crystal & symmetry & method & volume [Å³ per atom] \\
\hline
BaSi3Zn & I4mm & r2SCAN+SOC & 21 \\